Simulation summary

fluorite-type CoSi₂ / the RPA on formation and cohesion (on r2SCAN's orbitals) / cohesive energy by the RPA 4.70 eV per atom; vs lab value: cohesive energy = 341.1 kcal/mol (latent heat of sublimation)
rock-salt SnTe (space group Fm-3m) / the RPA on formation and cohesion (on r2SCAN's orbitals) / cohesive energy by the RPA 3.04 eV per atom; vs lab value: cohesive energy = 568 kJ/mol (heats of formation)
PtSn4 (space group P3121) / the RPA on formation and cohesion (on r2SCAN's orbitals) / cohesive energy by the RPA 4.03 eV per atom
C15 ZrMo2 (space group Fd-3m) / the RPA on formation and cohesion (on r2SCAN's orbitals) / cohesive energy by the RPA 6.34 eV per atom